Simulation summary

We ran PBEsol on tetragonal Mo<sub>2</sub>Ta<sub>3</sub> [I4/mmm, #139] and found that its lowest optical phonon at the zone centre (negative if imaginary) is 69.15 cm⁻¹.
We ran r2SCAN on orthorhombic AgBaGaZn<sub>2</sub> [Imm2, #44] (external pressure of 4 GPa) and found that its lowest optical phonon at the zone centre (negative if imaginary) is 42.77 cm⁻¹.
When hexagonal Ir<sub>3</sub>LaNi<sub>2</sub> [P6/mmm, #191] is calculated with PET-OMat-S (machine-learned potential), the lowest optical phonon at the zone centre (negative if imaginary) is 53.50 cm⁻¹.
We ran PBEsol on FrNa2AsS4 [I-42m] and found that its lowest optical phonon at the zone centre (negative if imaginary) is 40.82 cm⁻¹, its mean electronic relative permittivity is 3.984, its long-wavelength refractive index (mean over directions) is 1.996 and its birefringence (extraordinary less ordinary index) is 0.025.
When cubic elemental silicon (Si) [Ia-3, #206] (under biaxial strain of +1.5% in the (110) plane, other dimensions fixed) is calculated with SCC-DFTB (tight binding), the lowest optical phonon at the zone centre (negative if imaginary) is 173.3 cm⁻¹.
When triclinic CdSc<sub>2</sub>SeTe<sub>3</sub> [P1, #1] is calculated with vdW-DF2, the lowest optical phonon at the zone centre (negative if imaginary) is 39.82 cm⁻¹.
We ran PBEsol on trigonal Rh<sub>9</sub>Ta<sub>2</sub>Ti [P-3m1, #164] and found that its lowest optical phonon at the zone centre (negative if imaginary) is 103.5 cm⁻¹.
When c-hafnium dioxide is calculated with LDA, the lowest optical phonon at the zone centre (negative if imaginary) is 251.6 cm⁻¹.